C (space group Fd-3m), P on C's site next to Sn on C's site
functional: HSE
remark: P_C–Sn_C(-1) may not be converged
binding energy (P_C^{0} + Sn_C^{0} + e⁻ → (P_C-Sn_C)^{-}, energy cost of separating the pair): -0.88 eV

IGZO (space group Cmcm, #63), substitutional nitrogen impurity at the oxygen site, 8g site at (0.24, 0.51, 0.25)
functional: r2SCAN with HSE06 band edges
emission linewidth at room temperature for hole capture by the -1 charge state: 0.43 eV

BaLu2O4 (space group Pnma, #62)
functional: r²SCAN
distance between the nearest lutetium and oxygen atoms: 2.20 Å
distance between the nearest barium and oxygen atoms: 2.68 Å

P2N6H10S (space group P21/c, #14), hydrogen-site vacancy, Wyckoff position 4e at (0.47, 0.23, 0.7), chemical potentials fixed by the host's decomposition products
functional: r2SCAN+rVV10 with HSE06 band edges
remark: further charges may be stable
ΔH_f (E_F = E_VBM + E_g/2): 0.98 eV

beta-nickelous oxalate, (010)-oriented surface, outermost layer 2 O, subsurface C, from the bulk band edges
functional: r2SCAN+U
EA: 4.65 eV

K2GeAs2 (space group Ibam, #72), substitutional silicon impurity at the arsenic site, in the growth environment that most promotes this defect
functional: r2SCAN+rVV10 with HSE06 band edges
remark: further charges may be stable
ΔH_f (E_F = E_VBM + E_g/2): 1.40 eV

RbNdW2O8 (space group C2/c, #15), (001)-oriented surface, outermost layer O, subsurface O and O, from the bulk band edges
functional: HSE
remark: 4f levels left out
ionization energy: 8.23 eV

Tm2Mo3Si4 (space group P21/c, #14), (001)-oriented surface, outermost layer half a layer of Mo, subsurface Tm
functional: r²SCAN
tensile surface stress τ averaged over in-plane directions: 2.2 N/m